Q: What does r²SCAN+rVV10 give for wurtzite AlN with La on 16.7% of the cation sites ((0001) film at 0% biaxial strain, one quasi-random Al40La8N48 cell, uniform polarization reversal through the layered hexagonal structure)?
A: The volume per cation at the transition state is 23.65 Å³, the transition-state c/a ratio is 1.598 and the calculated band-gap energy (at the transition state) is 2.1 eV.